Calculated properties

Crystal  Case  Method  Remark  log10 of the ZPE-corrected forward rate constant in s⁻¹ at 125 °C  log10 of the ZPE-corrected forward rate constant in s⁻¹ at 400 °C
a Si dangling bond (backed by three O) near the interface of SiO2 on Si(001) (model 2)  2.6 Å into the amorphous SiO2 from interface 1, total charge +1, reaction: Si-H + H on an anion → bare Si + H2  HSE06 + transition-state theory with a kT/h prefactor  one path at one site in one model; the reactants have a lower arrangement; this method missed its lab check  0.9  6.0